We ran r2SCAN+U on CoCu$_3$O$_6$ (space group #65) and found that its wavelength of the dip in reflectivity is 710 nm and its R at the reflectance dip is 42 %.